Calculated properties

| compound | symmetry | theory | remark | E_mix (ref. CsPbBr₃ and CsSnBr₃, both P4/mbm) [meV/atom] |
|---|---|---|---|---|
| tetragonal Cs₂SnPbBr₆ | P4/m | DFT-r2SCAN | - | 1.626 |
| tetragonal Cs₄SnPb₃Br₁₂ | I4/m | TPSS | doubtful: it includes the strain energy of another functional's geometry | 0.914 |